Calculations on ordered InP0.5As0.5 [#115] (+2.25% [001] uniaxial strain) with PBEsol yield an avg. transverse strain εT of -0.729 %.
With PBEsol, we obtain for diphosphorus pentaselenide (P2Se5) [#43] ((100) plane strained biaxially by +2.4%, remaining dimensions unchanged) a calculated band-gap energy of 0.5 eV.